Formula, Symmetry, Theory, Remark, Result
CaAg₂AlSe₄, I222, LDA, doubtful: it includes the strain energy of another functional's geometry, heat of formation -0.77 eV per atom
Ag3AsS4, Pmn21, GGA-PBEsol, doubtful: the gap is so narrow that the bands may be inverted, hole eff. mass (directional harmonic avg.) 0.196 m₀